First-principles data

With PBEsol, we obtain for the band of the Si-C stretch of CH3 bonded to Si (one mode per cell) at the reacting site after the step SiH3CH3(g) → SiH2CH3* + H* (at the two atoms of one dimer (bare Si and bare Ge)) on bare Si(001)-2×1 (2.4 nm² per periodic cell) (remark: not checked against measurements; the product may have lower forms; rough, from few k-points) an infrared band strength per cell, summed over the two in-plane axes of 18 km/mol.
With HSE06-D3(BJ) on r2SCAN+rVV10 geometries, we obtain for one H2O molecule on free-standing monolayer h-BN with a triangular 16-atom hole (ten B and six N) whose 12 rim atoms are replaced by O (the relaxed defect's two sides differ, and one is called the upper, in its well within the opening) a theoretical E_gap(Γ) for a sheet supercell of 112 atoms of 6.04 eV.
With binary-encounter-Bethe (BEB) theory on G0W0 levels//ωB97X-D3(BJ), we obtain for gaseous BMe2I (name: iododimethylborane) (remark: not checked against measurements) an electron-impact ionisation rate coefficient for Maxwellian electrons at kT = 2 eV of 5.3e-16 m³/s, an electron-impact ionisation rate coefficient for Maxwellian electrons at kT = 3 eV of 3.9e-15 m³/s, an electron-impact ionisation rate coefficient for Maxwellian electrons at kT = 5 eV of 2.3e-14 m³/s and an electron-impact ionisation rate coefficient for Maxwellian electrons at kT = 10 eV of 1.1e-13 m³/s.
With HSE06, we obtain for gallium-site osmium (Os_Ga) in GaAs (ground-state structure at each charge state q) a diagonal component of the isotropic elastic dipole tensor, P_11 = P_22 = P_33 (charge state +1, E_F at VBM, positive for lattice expansion) of -0.8 eV.
With harmonic transition-state theory on RPBE//rev-vdW-DF2, we obtain for the breakup of surface-bound CCHCHC into adsorbed CHCHC and a C adatom on the (0001) face of ruthenium already carrying 9.8 oxygen atoms per square nanometer (slab cell with a surface area of 1.02 nm²) (remark: the barrier may be too high, as the path starts above the reactants' lowest state) a log10 of the forward rate constant in s⁻¹ at 200 °C of -14.4, a log10 of the forward rate constant in s⁻¹ at 300 °C of -9.7, a log10 of the forward rate constant in s⁻¹ at 400 °C of -6.3 and a log10 of the reverse rate constant in s⁻¹ at 300 °C, per site at unit coverages of 4.1.
With HSE06//r2SCAN+rVV10, we obtain for the reaction O(surface) + 2 HBr(g) → 2 Br(surface) + H2O(g) on hexagonal La2O3(0001) surface, bare to begin with, after 5.8 O per nm² were each replaced by 2 Br (1.20 nm² slab cell) (remark: not checked against measurements; a rebuilt layer, which a real surface needn't reach) a mean energy change of the reaction on going from zero to this coverage of -2.97 eV and an interval-averaged reaction energy (coverage from 3.3/nm² to the current coverage) of -2.88 eV.
With HSE06 ΔSCF on r2SCAN+rVV10 geometries, we obtain for a C atom (in C4H10AlO; bonded to H, O and 2 C) of the adsorbed product of the step O-H* + AlMe2(OiPr) → O-AlMe(OiPr)* + CH4 on hydroxylated wurtzite ZnO(10-10), with 3.0 terminal OH, 3.0 bridging OH and 3.0 H2O per nm² (coverage 0.75 per nm²) (remark: its lab check passed, but had no case like this; the product may have lower forms) a C 1s core-level binding energy (CLBE, from the surface's pre-adsorption vacuum level, aligned to one measured peak) of 291.06 eV.
With HSE06-D3(BJ)//r2SCAN+rVV10, we obtain for the etch step (*N)2SiF2 + HF(g) → (*N)SiF3 + *NH (HF breaking the Si-N back bond; once the site has reacted with 1 HF) on β-Si3N4(10-10) (NH2: 4.5 nm⁻², NH: 4.5 nm⁻²) (A_cell = 1.32 nm²) (remark: not checked against measurements) a binding energy of the reactant to the surface (negative if bound) of -0.87 eV and a relative energy of the product (separated reactants = 0) of -1.04 eV.
With HSE06, we obtain for silicon-site beryllium (Be_Si) in 3C-SiC (3C polytype, charge -1, spin 1/2, about C3v symmetry, nucleus: Si with 4 C at 1.88 to 1.89 Å, 3.47 Å from the atom with the most spin, mean of 3 alike) (remark: the isotropic part lacks core polarization) a smallest-magnitude principal value of the ²⁹Si hyperfine tensor of 2.38 MHz, a ²⁹Si principal hyperfine coupling constant (intermediate in magnitude) of 3.29 MHz and a largest-magnitude principal value of the ²⁹Si hyperfine tensor of 3.48 MHz.
With r2SCAN ΔSCF on HSE06 geometries, we obtain for an O atom (bonded to 3 Al at 1.79 to 1.86 Å; 2.5 Å from the defect's centre; 4.6 Å into the amorphous Al2O3 from the interface) at an O vacancy (charge 0; 3.3 Å into the amorphous Al2O3 from the interface) in a stack of amorphous Al2O3/amorphous In3GaZn2O8 heterostructure (remark: atoms' shifts narrowly missed their lab check; one small model of the interface) a ΔBE(O 1s) vs. the interior mean of defect-free amorphous Al2O3 of -0.48 eV.
Calculations on a surface Al atom (bonded to 3 O, and to N of the adsorbate; 0.4 Å above the adsorbate-free surface's top heavy atom; Al-O 1.73 to 1.75 Å, Al-adsorbate N 1.94 Å) beside intact adsorbed Ta(NMe2)5 on clean (0001) face of Al2O3 in the alpha phase (at a coverage of 0.73/nm²) with PBEsol ΔSCF on r2SCAN+rVV10 geometries (remark: its lab check passed, but had no case like this; partly dissociated, with a bond stretched by over 18%; its calibration, in a metal, may not carry over; at best metastable, as a reacted form is lower) yield an Al 2p3/2 core-level binding energy (CLBE, from the surface's pre-adsorption vacuum level, aligned to one measured peak) of 77.54 eV.
With DD-r2SCAN, we obtain for a cadmium vacancy (V_Cd) in CdTe (spin magnetic moments of 0 and 1 μB in charge states 0 and -1, respectively) (remark: one charge is never the lowest (negative U)) a configuration-coordinate difference ΔQ between the q = 0 and q = -1 equilibrium geometries of 19.71 amu^½ Å and a peak atomic displacement for the 0/-1 charge-state pair of 0.98 Å.
Calculations on the band of the bend of OH bonded to Si (mixed with the Si-O stretch of OH bonded to Si; motion of the slab's own bonds; the higher in wavenumber of 2 such; 2 modes per cell) at the reacting site after the step Y-O-H* + HfCl4 → Y-O-HfCl3* + HCl (earlier: YCp3 binds at O-H and loses Cp as CpH, then H2O replaces the grafted group's Cp with OH, releasing CpH (twice)) on α-cristobalite SiO2(101) with 4.9 single silanols per nm² (1.6 nm² cell) with r2SCAN+rVV10 (remark: such values missed their lab check in r2SCAN+rVV10; one OH had gained or lost an atom beforehand, which the equation doesn't show; the product may have lower forms) yield an ω_harm (intensity-weighted mean) of 956 cm-1.
Calculations on titanium interstitial in amorphous LaAlO3 (in charge state +1, mean value across supercells) with r2SCAN (remark: a learned potential made the glass; an electronic state is unsure) yield a Q_Bader(Ti) at the saddle point of the migration path of 1.23 e, a saddle-point net spin moment for migration of 3 μ_B, a nearest-neighbour distance of Ti at the migration saddle point of 1.96 Å and a strain energy of the glass at the transition state of migration of 2.96 eV.
Calculations on gallium-site cobalt (Co_Ga) in beta-Ga2O3 (6-fold O-coordinated Ga site, mean distance 2.00 Å, total magnetic moment 0 μB for q = 0 and 1 μB for q = -1, metastable configuration for q = -1) with HSE06 + one-dimensional multiphonon theory (remark: the spin is unsure; a lower electronic state was found; a real capture probably passes through an excited state; the host also self-traps holes; other routes probably dominate; such values missed their lab check badly, and real capture can be far faster) yield a direct multiphonon hole capture cross-section at room temperature, charge state -1 of 6.4e-22 cm², a direct multiphonon hole capture cross-section at 150 K, charge state -1 of 1.2e-22 cm², a direct multiphonon hole capture cross-section at 450 K, charge state -1 of 6.2e-21 cm², a direct multiphonon rate coefficient for hole capture at room temperature into the defect with initial charge q = -1 of 3.9e-15 cm³/s and an activation energy of the hole capture cross section near 300 K for charge state -1 of 0.12 eV.
Calculations on an ordered monolayer of the phosphonic acid C4H11O3P (R-PO(OH)2 → RPO3H* + ½ H2, R = butyl) on clean Ta(110) with r2SCAN+rVV10 on rev-vdW-DF2 geometries (remark: not checked against measurements; a small difference, which magnifies errors) yield an incremental reaction energy per added molecule (4.35 → 5.21 nm⁻², negative if exothermic) of -3.2 eV.
Calculations on zirconium-site gold (Au_Zr) in monoclinic ZrO2 [P2_1/c, No. 14] (charge -2, spin 1/2, about C1 symmetry, nucleus: O with 3 Zr at 2.15 to 2.22 Å and 1 Au at 2.22 Å, 2.22 Å from the atom with the most spin) with HSE06 yield a principal component of A(¹⁷O) with the smallest absolute value of -50.3 MHz, a principal component of A(¹⁷O) with the second-largest magnitude of -50.5 MHz, a principal component of A(¹⁷O) with the largest absolute value of -113 MHz and a core-polarization contribution to the ¹⁷O isotropic hyperfine coupling constant of 17.1 MHz.
Calculations on C–SiI bond scission in cyclo[CH(SiI)CHCHCHCH]* giving (Cp)* + SiI* on Ni/Si-terminated NiSi(010) (lattice axes b < a < c) with rev-vdW-DF2 (remark: not checked against measurements) yield a ΔE_r (each adsorbed species calculated separately) of -0.27 eV.
With r2SCAN, we obtain for an In atom (bonded to 5 O and 1 H; to 6 O without the defect; 2.33 Å from the defect) at an O vacancy holding one H (charge +1; as H on metal; the missing O was bonded to 1 In, 2 Ga and 1 Zn; nearest metals Ga at 2.0 Å, Zn at 2.1 Å, In at 2.3 Å, Ga at 2.4 Å and Ga at 3.4 Å) in amorphous oxide with a metal composition of In:Ga:Zn = 2:3:1 (remark: not checked against measurements; a learned potential made the glass; includes a lasting rearrangement of the glass; without the cell's charged background, about 0.2 eV higher per unit of positive charge; with the core hole its sign may differ) an initial-state chemical shift of the In 1s binding energy from its mean in the defect-free film of -0.01 eV and an initial-state In 1s core-level shift (CLS) from the same atom's binding energy in the pristine structure of 0.23 eV.
With rev-vdW-DF2, we obtain for the reaction NH3* + Br* → NH2* + HBr* on Mo(321) precovered with 6.3 Br per nm² (1.11 nm² cell) (remark: this method missed its lab check on clean surfaces' barriers; the layer rearranges into a higher form than its reference, and a lower one may exist) a barrier height from the separately adsorbed reactants of 1.70 eV.
With r2SCAN+rVV10, we obtain for the band of the Ge-H stretch of GeH bonded to Ge and two Si (one mode per cell) at the reacting site before the step O-H* + MoO2Cl2 → O-MoO2Cl* + HCl on Si0.5Ge0.5(100), with OH on each dimer's Si and H on its Ge, on alternate sides of the row (1.2 nm² cell) (remark: one random arrangement of the alloy) an average bond length for the stretching mode of 1.545 Å and a bond-parallel Cartesian force constant k_∥ between the two bonded atoms of 14.6 eV/Å².
With PBEsol, we obtain for a single layer of NbOI2-structured TaOBrI with Br and I alternating on the bridging sites and the metal atoms paired across Br (nonpolar reference, at the polar phase's lattice) (remark: not checked against measurements; it has no polar well) an energy difference ΔE (this structure minus the polar one) of 0.0 meV per 8-atom cell.
Calculations on a C atom (bonded to H, N and C; one of 2 alike) of intact adsorbed pyridine on fluorinated monoclinic HfO2(001), with 7.6 bridging F per nm² (coverage 0.95 per nm²) with HSE06 ΔSCF on r2SCAN+rVV10 geometries (remark: its lab check passed, but had no case like this; one of several forms of this termination; the surface is metastable, as it has a lower form) yield a C 1s core-level binding energy (CLBE, from the surface's pre-adsorption vacuum level, aligned to one measured peak) of 291.82 eV.
Calculations on an O atom (bonded to 3 Ga; 3.05 Å from the defect) at an O vacancy (charge 0; the missing O was bonded to 3 Ga; nearest metals Ga at 1.6 Å, Ga at 1.7 Å, Ga at 2.3 Å, Ga at 3.2 Å and Ga at 3.3 Å) in a-GaZnO (Ga:Zn = 5:1) with HSE06 on r2SCAN geometries (remark: such values missed their lab check; a learned potential made the glass; includes a lasting rearrangement of the glass) yield a nuclear quadrupole coupling constant C_Q of ¹⁷O of 6.22 MHz.